DFT results

We ran HSEsol on rhombohedral AgInSe2 [#166] (+0.75% uniaxial strain along [1-100]) (remark: doubtful) and found that its computed lowest direct band-gap energy E_dir is 0.635 eV. In experiments on unstrained AgInSe2 (chalcopyrite, I-42d), the band gap is 1.24 eV (300 K).

When Mg5SSe4 [Immm] (+3.6% uniaxial strain along [010], other dimensions held) is calculated with hybrid DFT (HSE06), the computed lowest direct band-gap energy E_dir is 2.783 eV.

When tetragonal CdMgS4Zn2 [#121] (+1.5% uniaxial strain along [110]) is calculated with DFT (LDA), the computed lowest direct band-gap energy E_dir is 1.812 eV.

We ran hybrid DFT (HSE06) on trigonal Cu2GaO4Sc [#164] (at 4 GPa) and found that its computed lowest direct band-gap energy E_dir is 3.784 eV.